| crystal | symmetry | case | theory | result |
|---|---|---|---|---|
| monoclinic ordered Ga0.5Al1.5S3 | No. 8 | - | SevenNet-0 (machine-learned potential) | lowest q = 0 optical phonon frequency ν_opt (minus sign if imaginary) 63.10 cm^-1 |
| tetragonal intermetallic NiPd2Zn | No. 123 | lattice parameters set to NiCu2Zn values | GGA-PBE | density of states N(E) averaged over approximately EF ± 0.2 eV 1.015 states/eV per atom; average vF 3.182 10⁵ m/s; spin polarization near the Fermi level -3.63 %; maximum local spin moment 0.133 μ_B |
| SrTi2SnO6 | Fm-3m | - | GGA-PBEsol | ΔEf -2.8 eV atom⁻¹ |
| rhombohedral GaSbTe3 | No. 160 | - | LDA | mean atomic volume 28 A^3/atom |